Calculated properties

Q: What does r²SCAN give for the CaB3N (100) surface [No. 14]?
A: The surface energy is 1.8 J/m2.

Task: estimate the PBEsol result for the (0001) surface of Na2Hf3N4 [R-3m].
Answer: surface energy 0.4 J/m2